Computed values

DFT-r2SCAN gives a neutral gallium-on-titanium antisite (Ga_Ti) in GaIr₂Ti (#123) (32-atom cell) a mean radial shift ⟨Δr⟩ of the defect's first neighbours (negative if inward) of 0.005 angstrom and a max. displacement of host atoms of 0.020 angstrom.